DFT results

formula & symmetry & case & functional & remark & result \\
\hline
hexagonal Mg$_{3}$BiN & P6$_{3}$/mmc, No. 194 & - & r2SCAN & - & shear modulus G 48 GPa; Young modulus 118 GPa \\
AgTi3Se6 & P-31m & - & HSE06 & - & calculated direct band gap 0.66 eV \\
trigonal Sc$_{8}$Ti$_{13}$C$_{19}$ & P3, No. 143 & - & r2SCAN & - & ΔE$_{f}$ -0.8 eV per atom \\
orthorhombic BaSc$_{2}$Te$_{4}$ & Pnma, No. 62 & - & r2SCAN & - & bulk elastic modulus 46 GPa \\
triclinic Ag$_{16}$Cd$_{7}$PdGe$_{8}$S$_{32}$ & P1, No. 1 & - & r2SCANh & the magnetic order is undecided & net spin moment 0.0 μ_B/atom \\
Fe4Pt3Au & P4/mmm & - & r2SCAN & - & net spin moment 1.7 μ_B/atom \\
rhombohedral La$_{2}$Zn$_{2}$SbAsO$_{2}$ & R3m, No. 160 & - & HSE06 & - & calculated direct band gap 0.97 eV; mass density 6.36 g cm⁻³ \\
cubic ThCu$_{4}$Ag & F$\bar{4}$3m, No. 216 & (111) surface & r2SCAN & on the Ag side of (111), nearest to Cu and Th & E$_{FS}$(CH$_{4}$ dissociation, adjacent fragments, r²SCAN) 0.56 eV \\
Ag4TeSe5 & I4/m & - & r2SCAN & - & calculated band gap 0.0 eV \\
NaLa2Th2Pa & P-3m1 & - & r2SCAN & - & shear modulus G 16 GPa; Young modulus 42 GPa \\
trigonal Sc$_{2}$Ta$_{2}$W$_{3}$Re$_{2}$ & P$\bar{3}$m1, No. 164 & (0001) surface & r2SCAN+rVV10 & - & work function Φ 3.0 eV \\
chalcopyrite InGaP2 & I-42d & - & r2SCAN & - & mass density 4.48 g cm⁻³; E$_{hull}$ (compound itself excluded from the hull) 12 meV per atom; crystal binding energy relative to isolated atoms 3.44 eV per atom \\
orthorhombic Ba$_{2}$La$_{2}$GeSe$_{3}$ & Pmma, No. 51 & (100) surface & r2SCAN+rVV10 & - & work function Φ 2.9 eV \\
cubic Gd$_{3}$Bi$_{5}$O$_{12}$ & I$\bar{4}$3m, No. 217 & - & r2SCAN & - & ΔE$_{f}$ -2.2 eV per atom \\
CdZnSi2P4 & I-4 & - & r2SCAN & - & ΔE$_{f}$ -0.3 eV per atom \\
NbGa2 & I41/amd & - & r2SCAN & - & ΔE$_{f}$ -0.3 eV per atom \\
orthorhombic Rb$_{2}$CdO$_{2}$ & Pbcn, No. 60 & - & r2SCAN & - & average volume per atom 21 Å³/atom \\
monoclinic Cu$_{2}$ZnSiSeS$_{3}$ & Cm, No. 8 & - & r2SCAN & no self-trapped carrier was found & self-trapping energy E$_{ST}$ of a hole 0.00 eV \\
triclinic BeGa$_{23}$Nb$_{5}$PO$_{48}$ & P1, No. 1 & - & r2SCAN & - & ΔE$_{f}$ -2.2 eV per atom \\
tetragonal CoNi$_{8}$ & I4/mmm, No. 139 & - & r2SCAN & - & shear modulus G 111 GPa; Young modulus 285 GPa \\
cubic AlSb & Pm$\bar{3}$n, No. 223 & - & derived from HSE06, and from the study of doping limits (r2SCAN+rVV10, against HSE06's band edges) & - & Fermi energy range ΔE$_{F}$ between the two doping limits 2.04 eV \\
tetragonal KCu$_{4}$S$_{3}$ & P4/mmm, No. 123 & (001) surface & the study of adsorption in HSE06 (starting from r2SCAN's structures) & - & HSE06 ΔE$_{ads}$(H) 0.13 eV; adsorption energy E$_{ads}$ of CH$_{3}$ calculated with the HSE06 hybrid functional 1.30 eV; ΔE$_{ads}$(H) − ΔE$_{ads}$(CH$_{3}$) (HSE06) -1.17 eV \\
rhombohedral GaTi$_{21}$O$_{11}$ & R3m, No. 160 & - & r2SCAN & - & mass density 5.17 g cm⁻³; E$_{hull}$ (compound itself excluded from the hull) 50 meV per atom; crystal binding energy relative to isolated atoms 5.97 eV per atom; D(E$_{F}$) 0.30 per eV per atom \\
KMgBi & P4/nmm & - & r2SCAN+rVV10 & - & mass density 4.57 g cm⁻³; E$_{hull}$ (compound itself excluded from the hull) -153 meV per atom; crystal binding energy relative to isolated atoms 2.38 eV per atom \\
orthorhombic BiMg$_{2}$O$_{2}$(PO$_{4}$) & Cmcm, No. 63 & - & r2SCAN+rVV10 & - & mass density 5.27 g cm⁻³; E$_{hull}$ (compound itself excluded from the hull) -1 meV per atom; crystal binding energy relative to isolated atoms 5.21 eV per atom \\
monoclinic LuTe$_{3}$ & P2$_{1}$, No. 4 & - & r2SCAN+D4 & - & net spin moment 0.0 μ_B/atom \\
HgW2Se2S2 & Pm & - & r2SCAN & - & mass density 8.62 g cm⁻³; E$_{hull}$ (compound itself excluded from the hull) 13 meV per atom; crystal binding energy relative to isolated atoms 4.55 eV per atom \\
monoclinic La$_{15}$Cu$_{16}$GaO$_{48}$ & Cm, No. 8 & - & r2SCAN+U & - & mass density 7.08 g cm⁻³; E$_{hull}$ (compound itself excluded from the hull) 44 meV per atom \\
orthorhombic In$_{14}$WN$_{16}$ & Pmn2$_{1}$, No. 31 & - & r2SCAN & - & net spin moment 0.0 μ_B/atom \\
Ta16Ru7 & I4/mmm & (001) surface & r2SCAN & on (001), with the saddle 0.57 eV below the gas & r2SCAN activation energy for H$_{2}$ dissociation from the gas phase 0 eV \\
Ta4Ag3Al4C2 & P-3m1 & - & r2SCAN & - & ΔE$_{f}$ -0.4 eV per atom \\
orthorhombic LaFe$_{2}$O$_{5}$ & Pbam, No. 55 & - & r2SCAN+U & the magnetic order is undecided & max. atomic moment 3.81 μ_B; magnetisation μ$_{0M}$ 0.06 T; unsigned degree of spin polarisation at E$_{F}$ 47 %; energy advantage of parallel spin alignment over the best alternative arrangement -98.3 meV per magnetic atom \\